* Te₂As₂S, ultrathin sheet: rVV10 E_vac − E_CBM 4.28 eV
* PbAt₂, ultrathin sheet, two layers, turned 180°, At over At: rVV10 E_vac − E_CBM 4.12 eV
* Ag₂BrI, ultrathin sheet, two layers, turned 180°, I over a hollow: LDA (remark: doubtful) E_vac − E_CBM 5.16 eV
* PbZnSeTe, ultrathin sheet: v2-sregTM (remark: doubtful) E_vac − E_CBM 4.27 eV
* silicon(IV) sulfide, ultrathin sheet, two layers, parallel, S over S: HSE06+D3 E_vac − E_CBM 4.78 eV